Calculated properties

Formula; Space group; Case; Theory; Remark; Result
alpha-Al2O3; R-3c; complex of a germanium-for-aluminum substitution and a germanium-for-aluminum substitution (Ge_Al–Ge_Al); DFT-r2SCAN; -; "transition level (2+/0) above Ev 4.26 eV; transition level (0/2-) above Ev 5.27 eV"
ordered Hf0.5Zr0.5O2; Pc; magnesium-for-hafnium substitution (Mg_Hf), alloy with ordered site occupancy; DFT-r2SCAN; "the host may rearrange around Mg_Hf(+1); a lower state of Mg_Hf(+1) may be missing; the host may rearrange around Mg_Hf(0)"; donor level (1+/0) above Ev 0.12 eV